DFT results

crystal; case; theory; remark; result
polar Pca2₁ ZrO2 containing Zn on 3.12% of cation sites together with compensating O-site vacancies on 1.56% of O sites; ε = -2% (biaxial), (111) film, Zr31ZnO63 SQS supercell, uniform P reversal, oxygen moving across the cation planes via a Pbcm structure; LDA; not checked against measurements; "energy barrier to polarisation reversal, ΔEb 110.7 meV per formula unit; reaction energy of polarization switching, E_final − E_initial, without dopant rearrangement -0.4 meV per formula unit; ½ΔP on switching, c-axis component 64.0 μC cm⁻²"
cation-codoped polar orthorhombic HfO2 containing Y (6.25% of cation sites) and Ta (6.25% of cation sites); (001) film, -2% biaxial strain, one Hf28Y2Ta2O64 SQS, lowest-barrier unconstrained switching path found, 32 f.u.; LDA; "not checked against measurements; the path passes a structure below both polar states"; energy barrier to polarisation reversal, ΔEb 34.0 meV per formula unit
polar orthorhombic (Pca21) Hf0.5Zr0.5O2 with N on 3.12% of the anion sites and F on 3.12% of the anion sites; stress-free, one quasi-random Hf16Zr16O60N2F2 cell, uniform polarization reversal with oxygen crossing the cation planes, through Pbcm; PBEsol; not checked against measurements; "energy barrier to polarisation reversal, ΔEb 150.2 meV per formula unit; reaction energy of polarization switching, E_final − E_initial, without dopant rearrangement 10.5 meV per formula unit; ½ΔP on switching, c-axis component 66.0 μC cm⁻²"
(Be, Ge)-codoped w-AlN with Be on 25% and Ge on 25% of cation sites; zero pressure, single Al24Be12Ge12N48 SQS realization, uniform (no nucleation or domain walls) switching through the layered hexagonal structure; r2SCAN+rVV10; not checked against measurements; "energy barrier to polarisation reversal, ΔEb 376.2 meV per formula unit; reaction energy of polarization switching, E_final − E_initial, without dopant rearrangement 6.5 meV per formula unit; ½ΔP on switching, c-axis component 143.9 μC cm⁻²"
cation-codoped polar orthorhombic HfO2 containing Ba (3.12% of cation sites) and Nb (6.25% of cation sites); unstressed, one Hf29Nb2BaO64 SQS, +P to −P along the lowest unconstrained path located, 32 f.u. switched; PBEsol; "not checked against measurements; the saddle is unconfirmed"; energy barrier to polarisation reversal, ΔEb 50.8 meV per formula unit
ferroelectric orthorhombic HfO2 (space group Pca21) with 1.56% of the anion sites occupied by Se; homogeneous switching, Pca2_1 → Pbcm → Pca2_1 with O crossing the cation planes, stress-free Hf32O63Se cell; LDA; not checked against measurements; "energy barrier to polarisation reversal, ΔEb 142.4 meV per formula unit; reaction energy of polarization switching, E_final − E_initial, without dopant rearrangement 0.1 meV per formula unit; ½ΔP on switching, c-axis component 64.3 μC cm⁻²"
vacancy-compensated, anion-doped Pca2₁ HfO2 with N on 3.12% of anion sites and 1.56% of O sites empty; (111) film, 0% biaxial strain, Hf32O61N2 supercell, uniform switching with O crossing the cation planes via Pbcm; r²SCAN; not checked against measurements; "energy barrier to polarisation reversal, ΔEb 194.6 meV per formula unit; reaction energy of polarization switching, E_final − E_initial, without dopant rearrangement 21.5 meV per formula unit; ½ΔP on switching, c-axis component 68.6 μC cm⁻²"
polar orthorhombic (Pca21) Hf0.5Zr0.5O2 with Ce on 12.5% of the cation sites; (111) film at +2% biaxial strain, one quasi-random Hf14Zr14Ce4O64 cell, lowest unconstrained path found for polarization reversal in 32 formula units; PBEsol; not checked against measurements; energy barrier to polarisation reversal, ΔEb 14.0 meV per formula unit
oxygen-deficient ferroelectric o-phase HfO2 (Pca2_1), uncompensated, O-site vacancy fraction 3.12%; (001) film at -2% biaxial strain, Hf32O62 cell, lowest unconstrained path found for polarization reversal in 32 formula units; HSE06 on r2SCAN+rVV10 geometries; "not checked against measurements; a path that begins at a vacancy wasn't tried"; energy barrier to polarisation reversal, ΔEb 36.8 meV per formula unit
polar o-phase of Hf0.5Zr0.5O2 (Pca2₁); (011) film, +3% biaxial strain, one Hf16Zr16O64 SQS, lowest-barrier unconstrained switching path found, 32 f.u.; LDA; "not checked against measurements; the path passes a structure below both polar states"; energy barrier to polarisation reversal, ΔEb 17.9 meV per formula unit
cation-codoped polar orthorhombic ZrO2 containing Al (3.12% of cation sites) and V (3.12% of cation sites); unstressed, a single quasi-random Zr30AlVO64 supercell, uniform P reversal in which polar and spacer layers trade places; r²SCAN; not checked against measurements; "energy barrier to polarisation reversal, ΔEb 17.4 meV per formula unit; reaction energy of polarization switching, E_final − E_initial, without dopant rearrangement -3.2 meV per formula unit; ½ΔP on switching, c-axis component 42.5 μC cm⁻²"
wurtzite ZnO with Be on 25% of the cation sites; (0001) film at +2% biaxial strain, one quasi-random Zn36Be12O48 cell, lowest unconstrained path found for polarization reversal in 48 formula units; r²SCAN; not checked against measurements; energy barrier to polarisation reversal, ΔEb 44.8 meV per formula unit
(Be, Zr)-codoped w-GaN with Be on 4.17% and Zr on 4.17% of cation sites; unstressed, one Ga44Be2Zr2N48 SQS, +P to −P along the lowest unconstrained path located, 48 f.u. switched; PBEsol; not checked against measurements; energy barrier to polarisation reversal, ΔEb 106.6 meV per formula unit
wurtzite AlN with Y on 8.33% of the cation sites; (0001) film at -3% biaxial strain, one quasi-random Al44Y4N48 cell, lowest unconstrained path found for polarization reversal in 48 formula units; r²SCAN; not checked against measurements; energy barrier to polarisation reversal, ΔEb 71.3 meV per formula unit
polar Pca2₁ Hf0.5Zr0.5O2 containing Ca on 6.25% of cation sites together with compensating O-site vacancies on 3.12% of O sites; ε = -2% (biaxial), (001) film, Hf15Zr15Ca2O62 SQS supercell, uniform P reversal, oxygen moving across the cation planes via a Pbcm structure; r2SCAN+rVV10; not checked against measurements; "energy barrier to polarisation reversal, ΔEb 124.1 meV per formula unit; reaction energy of polarization switching, E_final − E_initial, without dopant rearrangement 1.4 meV per formula unit; ½ΔP on switching, c-axis component 63.7 μC cm⁻²"
wurtzite Al0.75Sc0.25N co-doped with Si on 8.33% of cation sites and C on 8.33% of anion sites; zero pressure, single Al32Sc12Si4C4N44 SQS realization, uniform (no nucleation or domain walls) switching through the layered hexagonal structure; HSE06 on r2SCAN+rVV10 geometries; not checked against measurements; energy barrier to polarisation reversal, ΔEb 170.3 meV per formula unit
polar orthorhombic (Pca21) Hf0.5Zr0.5O2 with Ba on 3.12% of the cation sites and W on 3.12% of the cation sites; stress-free, one quasi-random Hf15Zr15BaWO64 cell, uniform polarization reversal with oxygen crossing the cation planes, through Pbcm; r²SCAN; not checked against measurements; "energy barrier to polarisation reversal, ΔEb 145.6 meV per formula unit; reaction energy of polarization switching, E_final − E_initial, without dopant rearrangement 3.2 meV per formula unit; ½ΔP on switching, c-axis component 69.7 μC cm⁻²"
(Mg, Sn)-codoped w-GaN with Mg on 4.17% and Sn on 4.17% of cation sites; unstressed, one Ga44Mg2Sn2N48 SQS, +P to −P along the lowest unconstrained path located, 48 f.u. switched; PBEsol; not checked against measurements; energy barrier to polarisation reversal, ΔEb 106.6 meV per formula unit
(Mg, Si)-codoped w-Al0.75Sc0.25N with Mg on 2.08% and Si on 2.08% of cation sites; zero pressure, single Al34Sc12SiMgN48 SQS realization, uniform (no nucleation or domain walls) switching through the layered hexagonal structure; LDA; not checked against measurements; "energy barrier to polarisation reversal, ΔEb 83.4 meV per formula unit; reaction energy of polarization switching, E_final − E_initial, without dopant rearrangement 7.5 meV per formula unit; ½ΔP on switching, c-axis component 117.4 μC cm⁻²"
polar orthorhombic (Pca21) Hf0.5Zr0.5O2 with Sc on 6.25% of the cation sites and Cl on 3.12% of the anion sites; stress-free, one quasi-random Hf15Zr15Sc2O62Cl2 cell, uniform polarization reversal with oxygen crossing the cation planes, through Pbcm; HSE06 on r2SCAN+rVV10 geometries; not checked against measurements; energy barrier to polarisation reversal, ΔEb 151.1 meV per formula unit
polar orthorhombic (Pca21) HfO2 with Ba on 6.25% of the cation sites and compensating vacancies on 3.12% of the O sites; (001) film at +2% biaxial strain, one quasi-random Hf30Ba2O62 cell, uniform polarization reversal with oxygen crossing the cation planes, through Pbcm; PBEsol; not checked against measurements; "energy barrier to polarisation reversal, ΔEb 142.9 meV per formula unit; reaction energy of polarization switching, E_final − E_initial, without dopant rearrangement 0.0 meV per formula unit; ½ΔP on switching, c-axis component 65.4 μC cm⁻²"
Hf0.5Zr0.5O2:(Al,H) in the polar Pca2₁ phase, 6.25% cation-site Al and 3.12% anion-site H; unstressed, one Hf15Zr15Al2O62H2 SQS, +P to −P along the lowest unconstrained path located, 32 f.u. switched; r²SCAN; not checked against measurements; energy barrier to polarisation reversal, ΔEb 40.8 meV per formula unit
polar Pca2₁ Hf0.5Zr0.5O2 containing Sr on 3.12% of cation sites together with compensating O-site vacancies on 1.56% of O sites; ε = +2% (biaxial), (001) film, Zr16Hf15SrO63 SQS supercell, uniform P reversal, oxygen moving across the cation planes via a Pbcm structure; LDA; not checked against measurements; "energy barrier to polarisation reversal, ΔEb 141.4 meV per formula unit; reaction energy of polarization switching, E_final − E_initial, without dopant rearrangement 0.5 meV per formula unit; ½ΔP on switching, c-axis component 66.2 μC cm⁻²"
polar Pca2₁ HfO2 containing Gd on 6.25% of cation sites together with compensating O-site vacancies on 1.56% of O sites; (001) epitaxial film, biaxial strain of -1%, alloy modelled by one Hf30Gd2O63 SQS, spatially uniform switching via a tetragonal structure; HSE06 on r2SCAN+rVV10 geometries; "not checked against measurements; the tetragonal structure is distorted"; energy barrier to polarisation reversal, ΔEb 67.7 meV per formula unit
wurtzite BeO alloyed with Zn at 41.7% of the cation sites; unstressed, one Be28Zn20O48 SQS, +P to −P along the lowest unconstrained path located, 48 f.u. switched; HSE06 on r2SCAN+rVV10 geometries; not checked against measurements; energy barrier to polarisation reversal, ΔEb 42.2 meV per formula unit
(Ca, Ti)-codoped w-AlN with Ca on 16.7% and Ti on 16.7% of cation sites; (0001) layer under equibiaxial strain of +2%, one Al32Ca8Ti8N48 special quasi-random cell, domain-wall-free polarity inversion through the h-BN-like layered structure; LDA; not checked against measurements; "energy barrier to polarisation reversal, ΔEb 165.3 meV per formula unit; reaction energy of polarization switching, E_final − E_initial, without dopant rearrangement -6.7 meV per formula unit; ½ΔP on switching, c-axis component 107.1 μC cm⁻²"
(Li, Ti)-codoped w-GaN with Li on 4.17% and Ti on 8.33% of cation sites; zero pressure, single Ga42Ti4Li2N48 SQS realization, uniform (no nucleation or domain walls) switching through the layered hexagonal structure; r2SCAN+rVV10; not checked against measurements; "energy barrier to polarisation reversal, ΔEb 374.8 meV per formula unit; reaction energy of polarization switching, E_final − E_initial, without dopant rearrangement -5.0 meV per formula unit; ½ΔP on switching, c-axis component 132.1 μC cm⁻²"
wurtzite Zn0.67Mg0.33O with Li on 4.17% of the cation sites and compensating vacancies on 2.08% of the O sites; stress-free, one quasi-random Zn30Mg16Li2O47 cell, uniform polarization reversal through the layered hexagonal structure; r2SCAN+rVV10; not checked against measurements; "energy barrier to polarisation reversal, ΔEb 37.4 meV per formula unit; reaction energy of polarization switching, E_final − E_initial, without dopant rearrangement 4.2 meV per formula unit; ½ΔP on switching, c-axis component 78.4 μC cm⁻²"
cation-codoped polar orthorhombic HfO2 containing Sc (6.25% of cation sites) and P (6.25% of cation sites); unstressed, one Hf28Sc2P2O64 SQS, +P to −P along the lowest unconstrained path located, 32 f.u. switched; PBEsol; "not checked against measurements; the path passes a structure below both polar states; its saddle is one of uniform reversal"; energy barrier to polarisation reversal, ΔEb 20.6 meV per formula unit
polar Pca2₁ HfO2 containing Y on 6.25% of cation sites together with compensating O-site vacancies on 1.56% of O sites; ε = -2% (biaxial), (111) film, Hf30Y2O63 SQS supercell, uniform P reversal, oxygen moving across the cation planes via a Pbcm structure; LDA; not checked against measurements; "energy barrier to polarisation reversal, ΔEb 149.1 meV per formula unit; reaction energy of polarization switching, E_final − E_initial, without dopant rearrangement 8.6 meV per formula unit; ½ΔP on switching, c-axis component 66.1 μC cm⁻²"
polar Pca2₁ Hf0.5Zr0.5O2 containing Lu on 6.25% of cation sites together with compensating O-site vacancies on 1.56% of O sites; ε = 0% (biaxial), (001) film, Hf15Zr15Lu2O63 SQS supercell, uniform P reversal, oxygen moving across the cation planes via a Pbcm structure; PBEsol; not checked against measurements; "energy barrier to polarisation reversal, ΔEb 156.0 meV per formula unit; reaction energy of polarization switching, E_final − E_initial, without dopant rearrangement 2.8 meV per formula unit; ½ΔP on switching, c-axis component 66.4 μC cm⁻²"
N/F anion-codoped Pca21 ZrO2, N on 3.12% and F on 3.12% of the anion sublattice; zero stress, Zr32O60N2F2 supercell, homogeneous polarization switching via the tetragonal phase; PBEsol; not checked against measurements; "energy barrier to polarisation reversal, ΔEb 44.9 meV per formula unit; reaction energy of polarization switching, E_final − E_initial, without dopant rearrangement 4.3 meV per formula unit; ½ΔP on switching, c-axis component 51.2 μC cm⁻²"